First-principles data

At the PET-OMAD-S (machine-learned potential) level, Sr₆RhSb₂ (space group P-62m) shows a volume of 33.4 Å³ per atom. According to r2SCAN+rVV10, Ca substituting for Ba in 2H-BaNiO3 (space group P63/mmc) (1 in 6) (remark: doubtful: it includes the strain energy of another functional's geometry) has a substitution energy of 0.92 eV.